crystal & space group & system & theory & remark & result \\
\hline
(2×1)-reconstructed Si(100) surface with each dimer capped by one OH and one H and all OH on the same side of the row & - & band of the bend of SiH bonded to three Si (2 modes per cell) at the reacting site before the step O-H* + O-HfCl3* → (O)2HfCl2* + HCl (earlier: HfCl4 binds at O-H and loses Cl as HCl), computational cell 1.2 nm² in area & GGA-PBEsol & not checked against measurements; rough, from few k-points & infrared intensity per cell, sum of the two in-plane polarizations 540 km/mol \\
β-Si$_3$N$_4$(0001) with surface densities of 6.0 nm⁻² for NH$_2$ and 6.0 nm⁻² for NH & - & those unreacted N-H bonds that were held in place (19 per cell) around the step N-H* + SiMe3(NMe2) → N-SiMe2(NMe2)* + CH4, computational cell 1.5 nm² in area & finite-field PBEsol & not checked against measurements; the product may have lower forms; each bond is taken as a local mode & total infrared stretching intensity after the reaction step, polarised perpendicular to the surface 193 km/mol \\
Si-O bond breaking by H$_3$PO$_4$(aq) in SiO$_2$ modeled as a Si(OH)$_3$-OSi(OSiH$_3$)$_3$ cluster & - & associative pathway, 3 additional explicit waters, etchant concentration 1 mol/L & ωB97M-V/C-PCM//B3LYP-D4 & this method missed its lab check & Gibbs free energy of activation ΔG‡ at 25 °C for the greatest climb from the reactants or any previously reached minimum 62.4 kJ mol⁻¹; log10(k$_{Eyring}$/s⁻¹) per bond at 25 °C with 1 mol/L etchant 1.9 \\
a regular O atom near the interface of SiO2 on 4H-SiC(1-100) & - & 1.3 Å into the amorphous SiO2 from interface 2, total charge +1, reaction: H in a bond of the channel → H on the interface's O & HISS + transition-state theory with a kT/h prefactor & one path at one site in one model; the bonds that change differ from those named; not checked against measurements & log10 k$_f$ (k$_f$ in s⁻¹, ZPE-corrected) at 125 °C 1.0; log10 k$_f$ (k$_f$ in s⁻¹, ZPE-corrected) at 400 °C 6.1; log10 of the backward rate constant in s⁻¹, including ZPE correction, at 125 °C -9.2; log10 of the backward rate constant in s⁻¹, including ZPE correction, at 400 °C 0.1 \\
amorphous multicomponent oxide with In, Ga and Zn cations in a mole ratio of 1:1:2 & - & O atom (bonded to 1 Ga and 3 Zn; 3.06 Å from the defect) (the higher in coupling of 2 such) at interstitial H (charge -1; as H on metal; nearest metals Zn at 1.6 Å, In at 1.9 Å, Ga at 2.5 Å, Ga at 3.0 Å and Ga at 3.4 Å) & LAK on r2SCAN geometries & such values missed their lab check; a learned potential made the glass; usually not the lowest form at this charge; includes a lasting rearrangement of the glass & oxygen-17 quadrupolar coupling C_Q -1.26 MHz \\
HfZrO4 & Pc & Sc on Hf's site next to W on Hf's site, an ordered alloy, in its lowest form at each charge & DD-r2SCAN & its two charges lie on unlike sites or axes; not checked against measurements & charge-state transition level (+1/0) referenced to the VBM 3.54 eV; pressure coefficient of ε(+1/0) − E$_V$ 2 meV/GPa; linear pressure coefficient of E$_{CBM}$ − ε(+1/0) 12 meV/GPa \\
HfO2 & Pca21 & Co on Hf's site & HSE & a further charge may be stable; this method missed its lab check & lower limit of the stable charge states -3 e \\
amorphous multicomponent oxide with In, Ga and Zn cations in a mole ratio of 1:4:1 & - & O atom (bonded to 3 Ga; 3.11 Å from the defect) at interstitial H (charge +1; as a hydroxyl; nearest metals Ga at 2.2 Å, Zn at 2.4 Å, Ga at 2.7 Å, In at 2.8 Å and In at 2.9 Å) & r²SCAN & such values missed their lab check; a learned potential made the glass & oxygen-17 quadrupolar coupling C_Q 5.94 MHz; asymmetry η$_Q$ of the quadrupole coupling tensor 0.23 \\
amorphous multicomponent oxide with In, Ga and Zn cations in a mole ratio of 3:2:1 & - & O atom (of a hydroxyl; neighbours Ga at 1.98 Å (which has 4 O), In at 2.17 Å (6 O); H at 0.978 Å; 0.98 Å from the defect) at interstitial H (charge -1; as a hydroxyl; nearest metals Ga at 2.4 Å, In at 2.5 Å, In at 2.8 Å, In at 3.0 Å and In at 3.6 Å) & HSE06 on r2SCAN geometries & such values missed their lab check; a learned potential made the glass; it may ionize in a larger cell; metals trap two of the electrons, and in HSE06 such forms are almost never as stable as charge +1; the sign means little, as η is near 1 & oxygen-17 quadrupolar coupling C_Q 6.10 MHz; asymmetry η$_Q$ of the quadrupole coupling tensor 0.83 \\
the gas-phase silylation Ru(CH2CHCH2)2(cod) + Si2H6 → Ru(CH2CHCH2)(SiH3)(cod) + SiH3CH2CHCH2 & - & cod: 1,5-cyclooctadiene & ωB97M-V//ωB97X-D3(BJ) & not checked against measurements; part of the path wasn't followed, so the barrier may be higher; a far lower saddle may exist & enthalpy barrier at 298 K with respect to the free reactants on the singlet potential energy surface 108.9 kJ mol⁻¹ \\
zircon (ZrSiO$_4$) & - & $\mathrm{P_{Si}}$ center, spin magnetic moments of 1 and 0 μB in charge states 0 and -1, respectively, metastable in charge state 0 & HSE & one charge is never the lowest (negative U); it has rearranged away from the named sites; one vibration describes it poorly; such values missed their lab check & Huang–Rhys factor S for relaxation in charge state 0 from the geometry of charge state -1 38; effective phonon frequency ħΩ for charge state 0 in the 0/-1 configuration coordinate diagram 73 meV; Huang–Rhys factor S for relaxation in charge state -1 from the geometry of charge state 0 38; effective phonon frequency ħΩ for charge state -1 in the 0/-1 configuration coordinate diagram 54 meV; full width at half maximum of the emission band at 0 K for hole capture at charge -1 0.55 eV \\
CHOH adsorbed on Rh(111) precovered with 9.9 F per nm² & - & 1.01 nm² cell & r2SCAN+rVV10//rev-vdW-DF2 & the same calculation in rev-vdW-DF2 missed its lab check on clean surfaces; the slab's lower magnetic state isn't used & formation energy (gas-phase references: CH$_4$, H$_2$O, H$_2$) 0.65 eV; adsorption energy relative to that on the clean surface (positive = destabilized) -0.62 eV \\